DFT results

Crystal & Symmetry & Theory & Lowest ω_opt(Γ) (< 0 if imaginary) [1/cm] & ε∞ (isotropic average) & Isotropically averaged refractive index n(λ → ∞) \\
\hline
MgZnSe2 & R3m & PBEsol & 50.70 & 6.013 & 2.452 \\